Computed values

According to DD-PBE0 on HSE06 geometries, bismuth at the indium position in bixbyite indium oxide (space group Ia3̄) (charge +1, spin 1/2, on the In site with 6 O at a mean 2.19 Å, about C2 symmetry, nucleus: In with 6 O at 2.12 to 2.26 Å, 3.42 Å from the atom with the most spin, mean of 2 alike) (remark: the isotropic part lacks core polarization) has an isotropic ¹¹⁵In hyperfine coupling a of -12.2 MHz and an axial ¹¹⁵In hyperfine coupling b (A∥ = a + 2b) of 0.16 MHz. At the PBEsol on HSE06 geometries level, platinum at the indium position in zinc-blende indium phosphide (charge +1, spin 1, about Cs symmetry, nucleus: In with 4 P at 2.55 to 2.61 Å, 4.17 Å from the atom with the most spin) (remark: the ground state is unsure; the isotropic part lacks core polarization) shows an isotropic ¹¹⁵In hyperfine coupling a of 71.9 MHz and an axial ¹¹⁵In hyperfine coupling b (A∥ = a + 2b) of 5.99 MHz.